DFT results

Formula & Method & Remark & 0 K thermochemical threshold energy [eV] \\
\hline
ReO⁺ + OH + 2e⁻ channel in electron ionization of gas-phase ReO(OH) & ωB97M-V//ωB97X-D3(BJ) & not checked against measurements; a ground state's spin is unsure & 13.66 \\
gas-phase ion-pair formation e⁻ + SiCl2(OEt) → SiCl2⁻ + OEt⁺ (rearranged) + e⁻ & PBE0-D3(BJ)//ωB97X-D3(BJ) & not checked against measurements & 8.10 \\
gas-phase dissociative ionization e⁻ + Al(nPr)Cl2 → Al(nPr)Cl + Cl⁺ + 2 e⁻ & ωB97M-V//ωB97X-D3(BJ) & not checked against measurements & 18.15 \\
gas-phase dissociative electron attachment e⁻ + Fe(CO)3(OH2) → Fe(CO)2(OH2)⁻ (as loosely held pieces) + CO & B2GP-PLYP-D3(BJ)//ωB97X-D3(BJ) & not checked against measurements; spin-contaminated; a ground state's spin is unsure & 1.11 \\
gas-phase dissociative electron attachment e⁻ + ZrEt → Zr⁻ + C2H5 & CCSD(T)//ωB97X-D3(BJ) & not checked against measurements; a ground state's spin is unsure; an atom's spin-orbit lowering may be too small & 2.08 \\
the gas-phase dissociative ionization e⁻ + SbEt → Sb⁺ + C2H5 + 2 e⁻ & PBE0-D3(BJ)//ωB97X-D3(BJ) & not checked against measurements; an atom's spin-orbit lowering may be too small & 10.67 \\
dissociative electron ionisation of an isolated Si(GeH$_3$)Cl$_3$ molecule into Si(GeH$_3$)Cl$_2$⁺, atomic chlorine and 2 outgoing electrons & PBE0-D3(BJ)//ωB97X-D3(BJ) & not checked against measurements & 11.79 \\
dissociative electron capture by gaseous LaCl$_2$(SH) to give LaCl(SH) + Cl⁻ & r²SCAN-D4//ωB97X-D3(BJ) & not checked against measurements & 1.73 \\
gas-phase dissociative ionization e⁻ + CoMe2 → CoMe⁺ + CH3 + 2 e⁻ & CCSD(T)//ωB97X-D3(BJ) & not checked against measurements & 9.73 \\
gas-phase dissociative electron attachment e⁻ + Ir(EtCp) → Ir + EtCp⁻ & ωB97M-V//ωB97X-D3(BJ) & not checked against measurements; includes a large, rough spin-orbit shift & 1.24 \\
gas-phase electron-impact dissociative ionization Cu(PH$_3$) + e⁻ → Cu⁺ + PH$_3$ + 2e⁻ & B2GP-PLYP-D3(BJ)//ωB97X-D3(BJ) & not checked against measurements & 8.32 \\
gas-phase dissociative electron attachment e⁻ + InMe(OH2) → In(OH2)⁻ (as loosely held pieces) + CH3 & PBE0-D3(BJ)//ωB97X-D3(BJ) & not checked against measurements & 1.62 \\